DFT results

[r2SCAN+rVV10] MnGaGe (I4/mmm, no. 139), point defect Mnᵢ⁰, 30-atom cell, from the pure elements (remark: doubtful: it includes the strain energy of another functional's geometry): formation enthalpy = 0.3 eV
[DFT-HSE06] BaMgAg (I4/mmm), neutral Mg vacancy, 30-atom cell, from the pure elements (remark: doubtful: it includes the strain energy of another functional's geometry): formation enthalpy = 0.8 eV
[r2SCAN+rVV10] ScCoAl₅ (P4/mmm, no. 123), point defect Al_{Sc}⁰, 28-atom cell, from the pure elements: formation enthalpy = 3.1 eV
[DFT-r2SCAN] La6As2P3S (C2/m), neutral As-on-P antisite (site 2 of 2), 36-atom cell, from the pure elements: formation enthalpy = 0.0 eV
[PET-OMAD-S (machine-learned potential)] Y₆RuSb₂ (P-62m, no. 189), point defect v_{Y}⁰ (12-fold site), 27-atom cell, from the pure elements: formation enthalpy = 2.0 eV
[r2SCAN+rVV10] K₂Mn₃S₄ (P2/c, no. 13), point defect Hᵢ⁰, 36-atom cell, from the pure elements (remark: not the ground state): formation enthalpy = 0.5 eV
[PET-MAD-S 1.6 (machine-learned potential)] InGa7P8 (Amm2), neutral Ga vacancy (site 3 of 4), 32-atom cell, from the pure elements: formation enthalpy = 4.6 eV
[r2SCAN+SOC] Ti₂Al₂Hf₂C₅ (R-3m, no. 166), point defect v_{Hf}⁰, 33-atom cell, from the pure elements (remark: doubtful: it includes the strain energy of another functional's geometry): formation enthalpy = 6.6 eV